Calculated properties

crystal & system & theory & remark & ML thickness (top atom of uncoated substrate to top atom of film, leaving out H) [Å] \\
\hline
bare β-Ga$_{2}$O$_{3}$(010) & ordered monolayer of the phosphonic acid C6H7O3P (R-PO(OH)2 → RPO3H* + H*, R = phenyl, H* on a surface anion), 1.46 molecules per nm², 1 per cell & rev-vdW-DF2 & this kind of calculation missed its lab check; protons moved, so the layer isn't quite the equation's product & 3.8 \\
bare tetragonal SrTiO3(001), TiO2-ended & ordered monolayer of the thiol C10H5F17S (R-SH → RS* + H*, R = 1H,1H,2H,2H-perfluorodecyl, H* on a surface anion), 2.2 molecules per nm², 2 per cell & rev-vdW-DF2 & this kind of calculation missed its lab check & 10.5 \\
adsorbate-free Ir(111) surface & ordered monolayer of the phosphonic acid C18H39O3P (R-PO(OH)2 → RPO3H* + ½ H2, R = octadecyl), 5.24 molecules per nm², 1 per cell & rev-vdW-DF2 & this kind of calculation missed its lab check & 26.0 \\
clean rutile TiO$_{2}$ (110) surface & ordered monolayer of C6H6O (R-OH → RO* + H*, R = phenyl, H* on a surface anion), 3.49 molecules per nm², 2 per cell & rev-vdW-DF2 & this kind of calculation missed its lab check; sensitive to the slab's thickness & 4.1 \\
adsorbate-free Ag(111) surface & ordered monolayer of the amine C12H27N (R-NH2 → RNH2*, R = dodecyl), 5.56 molecules per nm², 2 per cell & rev-vdW-DF2 & this kind of calculation missed its lab check; not every molecule is bonded to the surface & 17.2 \\